Simulation summary

| Compound | Symmetry | Method | Minimum optical phonon frequency ω_min at the Γ point (imaginary modes negative) [cm⁻¹] |
|---|---|---|---|
| Mo3S4Se6W2 | No. 8 | PET-OMat-S+D3(BJ) (machine-learned potential) | 52.78 |
| BaSeTe | No. 44 | PET-MAD-S 1.6 (machine-learned potential) | -48.59 |
| LaAuIn | Pnma | PET-OMAD-S (machine-learned potential) | 47.24 |
| CuPd3 | No. 194 | PBEsol | 78.80 |
| HfCo2Al5 | I4/mmm | PET-OMat-S (machine-learned potential) | 130.7 |
| Ir2NbTiY | No. 119 | PBEsol | 103.8 |
| MgLaCuZn | F-43m | PET-MAD-S 1.6 (machine-learned potential) | 75.57 |
| Mo3Ta4 | No. 12 | EAM (force field) | 86.08 |